crystal & space group & case & functional & cubic-to-harmonic force ratio in percent at classical thermal displacements & percent 4-phonon contribution to τ⁻¹ of heat-carrying phonons & percentage contribution of tunneling to thermal conductivity \\
\hline
Na2Cr2TiS6 & C2/m & at 300 K & r2SCAN meta-GGA & 19 & 11 & 10 \\
Ca3NF3 & Pm-3m & at 600 K & r2SCAN meta-GGA & 22 & 23 & 9 \\